Computed values

crystal  symmetry  functional  result
Ag2Cu7Al3  Imm2, #44  PET-MAD-S 1.6 (machine-learned potential)  Voigt–Reuss–Hill shear modulus 46.34 GPa; Young's modulus (Voigt–Reuss–Hill average) 123.7 GPa; Hill-averaged Poisson ratio 0.335; aggregate compressional wave velocity V_P 4.880 km s⁻¹; v_t (polycrystal) 2.432 km s⁻¹; Debye temperature from elastic constants 344.7 K
Zn5Se3Te2  R3m  PET-OMat-S+D3(BJ) (machine-learned potential)  Voigt–Reuss–Hill shear modulus 24.33 GPa; Young's modulus (Voigt–Reuss–Hill average) 63.64 GPa; stiffness matrix element C11 94.18 GPa; stiffness matrix element C12 38.69 GPa; stiffness matrix element C13 32.22 GPa; stiffness matrix element C33 102.3 GPa
Mn3Fe4  I4/mmm, #139  MEAM (force field)  Voigt–Reuss–Hill shear modulus 68.83 GPa; Young's modulus (Voigt–Reuss–Hill average) 179.2 GPa; stiffness matrix element C11 202.9 GPa; stiffness matrix element C12 127.3 GPa; stiffness matrix element C13 120.6 GPa; stiffness matrix element C33 214.1 GPa
Ti2MoMn3  P4/mmm  PET-OMat-S (machine-learned potential)  Voigt–Reuss–Hill shear modulus 85.28 GPa; Young's modulus (Voigt–Reuss–Hill average) 222.9 GPa; stiffness matrix element C11 369.8 GPa; stiffness matrix element C12 111.6 GPa; stiffness matrix element C13 103.4 GPa; stiffness matrix element C33 354.5 GPa
Pt5PdCo4Ni2  Imm2  EAM (force field)  Voigt–Reuss–Hill shear modulus 62.57 GPa; Young's modulus (Voigt–Reuss–Hill average) 171.7 GPa; maximum phonon frequency at Γ (simulation cell) 250.8 cm^-1; Hill-averaged Poisson ratio 0.372; aggregate compressional wave velocity V_P 4.455 km s⁻¹; v_t (polycrystal) 2.010 km s⁻¹
CdHg2Se2Te  Cmc21, #36  MACE-MPA-0 (machine-learned potential)  Voigt–Reuss–Hill shear modulus 12.71 GPa; Young's modulus (Voigt–Reuss–Hill average) 34.18 GPa; Hill-averaged Poisson ratio 0.345; aggregate compressional wave velocity V_P 2.819 km s⁻¹; v_t (polycrystal) 1.373 km s⁻¹; Debye temperature from elastic constants 143.5 K
Y4HfZrAs5P  Cm, #8  MACE-MPA-0 (machine-learned potential)  Voigt–Reuss–Hill shear modulus 60.05 GPa; Young's modulus (Voigt–Reuss–Hill average) 147.9 GPa; maximum phonon frequency at Γ (simulation cell) 283.6 cm^-1; ΔE_mix vs. Cm Y4Hf2As5P and Cm Y4Zr2As5P 0.464 meV atom⁻¹; Hill-averaged Poisson ratio 0.232; aggregate compressional wave velocity V_P 5.215 km s⁻¹
Cd3PbTa4O14  R-3m, #166  MACE-MPA-0+D3(BJ) (machine-learned potential)  Voigt–Reuss–Hill shear modulus 85.25 GPa; Young's modulus (Voigt–Reuss–Hill average) 218.2 GPa; maximum phonon frequency at Γ (simulation cell) 896.3 cm^-1; ΔE_mix vs. Fd-3m Pb2Ta2O7 and Fd-3m Cd2Ta2O7 -12.59 meV atom⁻¹; Hill-averaged Poisson ratio 0.280; aggregate compressional wave velocity V_P 5.742 km s⁻¹
RbCaVI5Cl  P1  PET-OMat-S (machine-learned potential)  Voigt–Reuss–Hill shear modulus 3.66 GPa; Young's modulus (Voigt–Reuss–Hill average) 9.73 GPa; maximum phonon frequency at Γ (simulation cell) 252.9 cm^-1; ΔE_mix vs. P312 RbCaVCl6 and P312 RbCaVI6 -0.458 meV atom⁻¹; Hill-averaged Poisson ratio 0.329; aggregate compressional wave velocity V_P 1.998 km s⁻¹
Sc2Te3  R-3c, #167  SevenNet-l3i5+D3(BJ) (machine-learned potential)  Voigt–Reuss–Hill shear modulus 15.29 GPa; Young's modulus (Voigt–Reuss–Hill average) 41.55 GPa; stiffness matrix element C11 67.16 GPa; stiffness matrix element C12 34.81 GPa; stiffness matrix element C13 41.98 GPa; stiffness matrix element C33 70.98 GPa
Pd6CuAs  I4/mmm, #139  PET-MAD-S 1.6 (machine-learned potential)  Voigt–Reuss–Hill shear modulus 44.42 GPa; Young's modulus (Voigt–Reuss–Hill average) 122.0 GPa; stiffness matrix element C11 216.7 GPa; stiffness matrix element C12 108.7 GPa; stiffness matrix element C13 151.4 GPa; stiffness matrix element C33 191.7 GPa
BaPtTe  Cmcm  r2SCAN  Voigt–Reuss–Hill shear modulus 27.65 GPa; Young's modulus (Voigt–Reuss–Hill average) 72.28 GPa; Hill-averaged Poisson ratio 0.307; aggregate compressional wave velocity V_P 3.376 km s⁻¹; v_t (polycrystal) 1.781 km s⁻¹; Debye temperature from elastic constants 192.5 K